First-principles data

theta-aluminum(III) oxide, hafnium substitutional on aluminum neighboring a magnesium substitutional on aluminum ($\mathrm{Hf_{Al}}$–$\mathrm{Mg_{Al}}$), -1 charge state, spin-1/2, at Al sites with 6 and 6 O neighbors at average distances of 1.93 and 1.93 Å respectively, near-C1 symmetry by DD-PBE0 on HSE06 geometries -> summed spin population Σρ(Al) 0.22 electrons, summed spin population Σρ(Hf) 0.43 electrons, summed spin population Σρ(Mg) 0.00 electrons, summed spin population Σρ(O) 0.35 electrons